DFT results

## amorphous GeAsSbTe (atomic ratio Ge:As:Sb:Te = 31:8:23:38)
r2SCAN results
remark: a learned potential made the glass
static k value: 36.011